Calculated properties

Task: estimate the revPBE result for the (010) surface of Ca2PdCd [Amm2] (4.2 Å film) (remark: doubtful: it includes the strain energy of another functional's geometry).
Answer: γ_surf 0.49 J m⁻²

Q: What does DFT-PBE give for the (10-10) surface of CoCuSn2 [P-3m1] (10.3 Å film) (remark: doubtful: it includes the strain energy of another functional's geometry)?
A: The γ_surf is 1.01 J m⁻².

Measurements on Nb (Im-3m) find a mean surface energy of 2.1 J/m² (high temperature, near melting point).
Task: estimate the DFT-PBEsol result for the (111) surface of Nb [Im-3m] (6.6 Å film) (remark: doubtful: it includes the strain energy of another functional's geometry).
Answer: γ_surf 2.69 J m⁻²

Q: What does EAM (force field) give for a (11-20)-oriented surface of Ag1 Co1 [P-6m2] (9.2 Å thick layer)?
A: The γ_surf is 1.23 J m⁻².